Simulation summary

According to PBEsol ΔSCF on r²SCAN+rVV10 geometries, a Cl atom (bonded to Hf, and to Si of the surface; Cl-Hf 2.69 Å, Cl-surface Si 2.26 Å) of intact adsorbed HfCp2Cl2 on dried amorphous SiO2, with strained, exposed Si and 1.4 free OH per nm² (coverage 0.69 per nm²) (remark: its lab check passed, but had no case like this; one small patch, and a learned potential made the glass; the surface is metastable, as it has a lower form) has a Cl 2p3/2 BE (vs. E_vac of the adsorbate-free surface, one-point calibration to experiment) of 205.61 eV.
According to HSE06 ΔSCF on r²SCAN+rVV10 geometries, a Cl atom (bonded to Sn, and to Hf of the surface; Cl-Sn 2.37 Å, Cl-surface Hf 2.92 Å) of intact adsorbed SnCl4 on (-111)-oriented monoclinic HfO2 after surface hydroxylation (2.3 × 10¹⁴ terminal and 2.3 × 10¹⁴ bridging OH groups/cm²) (coverage 0.76 per nm²) (remark: its lab check passed, but had no case like this; a bond of the surface opens) has a Cl 2p3/2 BE (vs. E_vac of the adsorbate-free surface, one-point calibration to experiment) of 204.71 eV.